Computed values

At the DFT-r2SCAN level, orthorhombic YFeAl (Imma) shows a G of 54.5 GPa, an E of 134 GPa, a Poisson's coefficient ν of 0.23, a D_calc of 5.09 g/cc, a bulk modulus of 81.6 GPa and an AU of 0.20.
According to DFT-r2SCAN, rhombohedral Sc4Ni2RhAu (R-3m) has an electronic DOS at the Fermi energy of 0.62 per eV per atom.
At the r²SCAN+U level, triclinic K2Cu3FeF12 (P-1) shows a theoretical band gap Eg of 0.07 eV.
According to r²SCAN+rVV10, monoclinic Ba6PN2F3 (C2/m) has a G of 16.7 GPa, an E of 44.4 GPa, a Poisson's coefficient ν of 0.33, a D_calc of 5.31 g/cc, a bulk modulus of 42.5 GPa and an AU of 1.7.